CuPt-ordered In2PAs, neutral H at an interstitial site, 28-atom cell, from the pure elements by MACE-MPA-0+D3(BJ) (machine-learned potential) → defect formation energy 0.97 eV
β-GaAlO3, neutral O monovacancy (next to 1 Al and 3 Ga), 30-atom cell, from the pure elements by PBEsol → defect formation energy 5.86 eV
ZrTiS4 (P-3m1), neutral Zr self-interstitial, under +1% of biaxial strain in the (0001) plane, 24-atom cell, from the pure elements by rev-vdW-DF2 (remark: doubtful: it includes the strain energy of another functional's geometry) → defect formation energy -2.78 eV
Ge3Si3N8 (Pm), neutral N monovacancy (site 5 of 8), 28-atom cell, from the pure elements by PBE (remark: doubtful) → defect formation energy 2.76 eV
WZr3S2Se6 (P3m1), neutral Se monovacancy (site 6 of 6), 36-atom cell, from the pure elements by SevenNet-0 (machine-learned potential) (remark: doubtful: it includes the strain energy of another functional's geometry) → defect formation energy 2.41 eV
Ta5Si3 (Fmmm), neutral Si monovacancy (10-fold site), 32-atom cell, Si-rich by TPSS (remark: doubtful: it includes the strain energy of another functional's geometry) → defect formation energy 4.47 eV
TiHfCN (R3m), neutral N vacancy, 28-atom cell, from the pure elements by PET-OMAD-S (machine-learned potential) → defect formation energy 3.49 eV
HfIr3 (Pm-3m), neutral Hf vacancy, 32-atom cell, Hf-rich by MACE-MPA-0 (machine-learned potential) → defect formation energy 5.71 eV
NbWSe2S2 (P3m1), neutral Nb monovacancy, 24-atom cell, from the pure elements by PBE (remark: doubtful: it includes the strain energy of another functional's geometry) → defect formation energy 4.33 eV
HfTaN2 (P-6m2), neutral N self-interstitial, 36-atom cell, from the pure elements by PBEsol (remark: doubtful: two programs disagree under PBEsol) → defect formation energy 3.51 eV
W3MoSe8 (Imm2), neutral Se monovacancy (site 4 of 4), 24-atom cell, from the pure elements by LDA (remark: doubtful: it includes the strain energy of another functional's geometry) → defect formation energy 3.53 eV
BeCd3S2Se2 (P3m1), neutral Cd monovacancy (next to 4 Se), 32-atom cell, from the pure elements by PBEsol (remark: doubtful) → defect formation energy 2.82 eV
YRh3C (Pm-3m), neutral C vacancy, 40-atom cell, from the pure elements by r²SCAN → defect formation energy -0.24 eV
HfZrGe2O8 (C2), neutral F interstitial, 24-atom cell, from the pure elements by PBEsol (remark: doubtful: it relaxed to a cell whose proportions differ from the given one's by over 8%) → defect formation energy 1.51 eV
InGaAl2O6 (R3), neutral In monovacancy, 40-atom cell, from the pure elements by SevenNet-0 (machine-learned potential) → defect formation energy 6.98 eV
La3CuGeSe7 (P63), neutral Cu-on-Se antisite (site 1 of 3), 24-atom cell, from the pure elements by PBE → defect formation energy 3.00 eV